1. (10-10)-oriented CuHf6Te2 surface (space group P-62m), 13.0 Å slab: r2SCAN meta-GGA surface energy per unit area 1.35 J m-2
2. 15R-SiC, Bi-on-Si substitution (site 3 of 5), 1/20 substitution: TM (remark: doubtful: it includes the strain energy of another functional's geometry) energy of substitution 6.35 eV
3. HgCs2ClBr3 (space group Immm), neutral missing Cs atom, 35-atom supercell: r2SCAN meta-GGA average outward relaxation of the first-neighbor shell around the defect 0.105 Å, maximum atomic displacement in the host lattice 0.205 Å
4. Mn2Fe3Co2 (space group C2/m), (110) surface, 3.8 Å film: DFT (PBEsol) magnetic moment per atom 1.52 μB per atom
5. CaLaAgSe3 (space group P21/m): HSE06 hybrid DFT closest atom–atom distance 2.656 Å
6. AsS2, neutral missing S atom (next to 2 As) in a sheet, 30-atom supercell: vdW-DF2 (remark: doubtful) IP 5.79 eV
7. ZrTi2Sn2S10 (space group P3m1), neutral Zr-on-Ti antisite (site 2 of 2), 45-atom cell: HSEsol+SOC calculated largest gap near EF 1.206 eV, calculated energy separation between the highest filled and lowest empty states 1.206 eV
8. Ta3WIr4 (space group Pmmm), Ag substituting for Ir (next to 4 Ir and 8 Ta), 1 in 16: HSE06 hybrid DFT energy of substitution 2.28 eV
9. SnAlMn4C2 (space group P-6m2), neutral missing Al atom, 32-atom supercell: r2SCAN+rVV10 (remark: not the ground state) D(E) averaged from about 0.4 eV below to about 0.4 eV above EF 0.520 states/eV per atom, spin polarization P close to the Fermi level -31.92 %, largest on-site spin moment 2.725 μB
10. GaPSSe3 (space group P1), neutral missing P atom, 36-atom supercell: r2SCAN meta-GGA total spin moment per cell 1 μB, largest on-site spin moment 0.229 μB
11. NiAgCu4 (space group P-3m1), (10-10) surface, 6.7 Å film: DFT (PBEsol) work function 4.69 eV
12. Zn2CdMgO4 (space group I-4), P-on-O substitution, 1/16 substitution: r2SCAN+D3(BJ)-ATM (remark: doubtful) calculated largest gap near EF 0.300 eV
13. AlGa3NAs3 (space group Pmm2): r2SCAN meta-GGA average volume per atom 19.1 A^3/atom
14. Ta3WC3 (space group R3m), neutral W interstitial, 28-atom cell: HISS D(E) averaged from about 0.4 eV below to about 0.4 eV above EF 0.297 states/eV per atom
15. (010)-oriented Pb4BaSe5 surface (space group Immm), 12.4 Å slab: PET-OMat-S (machine-learned potential) surface energy per unit area 0.14 J m-2
16. Ni6PtFe7 (space group P4/mmm), Mn-on-Fe substitution (site 1 of 4), 14.3% Mn-doped: AM05 D(E) averaged from about 0.4 eV below to about 0.4 eV above EF 0.928 states/eV per atom, spin polarization P close to the Fermi level -21.76 %, total spin moment per cell 21.4 μB, largest on-site spin moment 2.609 μB